Formula & System & Method & Remark & Result \\
\hline
hydrogen interstitial defect in a-In-Zn-O, In/Zn = 1/3 & model 3 (153 atoms/cell), Fermi level at EC, reservoir ½H2 & HISS & a learned potential made the glass; not checked against measurements; includes a lasting rearrangement of the glass & formation energy at the most stable site (charge -1, as a hydroxyl beside two trapped electrons) 0.37 eV \\
interstitial H in amorphous In-Mg oxide (In:Mg = 5:1) & 145-atom sample no. 2, Fermi level at the conduction band minimum, against ½H2 & DD-PBE0 & a learned potential made the glass; not checked against measurements; includes a lasting rearrangement of the glass & formation energy at the most stable site (charge -1, as a hydroxyl beside two trapped electrons) -0.25 eV \\
an O vacancy in amorphous InGaZnO4 of low density (5.53 g/cm³) & 168-atom sample no. 5, Fermi level at the conduction band minimum, against ½O2 & HISS & a learned potential made the glass; not checked against measurements; corrected for the glass's own relaxation & formation energy at the most stable site (charge +2) 3.15 eV \\
H interstitial in amorphous In-Ga-Sn-Zn-O with atomic ratio In:Ga:Sn:Zn = 2:1:1:2 & model 1 (145 atoms/cell), Fermi level at EC, reservoir ½H2 & DFT-r2SCAN & a learned potential made the glass; not checked against measurements; the trap may ionise in a larger cell & formation energy at the most stable site (charge -1, as a hydroxyl beside two trapped electrons) 0.86 eV \\
hydrogen interstitial defect in a-In-W-O, In/W = 5/1 & model 6 (165 atoms/cell), Fermi level at EC, reservoir ½H2 & DFT-HSE06 & a learned potential made the glass; not checked against measurements; includes a lasting rearrangement of the glass & formation energy at the most stable site (charge -1, as a hydroxyl beside two trapped electrons) -0.24 eV \\